Computed values

Compound, Symmetry, Case, Theory, Result
Cu7Pd2, P-31m, on the lattice of Ni7Pd2, optPBE-vdW, D(E) averaged from about 0.2 eV below to about 0.2 eV above EF 0.340 states/eV per atom
AlB2-type tungsten diboride, -, -, HSE, D(E) averaged from about 0.2 eV below to about 0.2 eV above EF 0.386 states/eV per atom; mean carrier speed at the Fermi energy 8.547 10⁵ m/s; polycrystalline shear modulus in the Voigt-Reuss-Hill approximation 174.3 GPa; Hill Young's modulus EH 447.9 GPa; c11 679.7 GPa; c12 145.1 GPa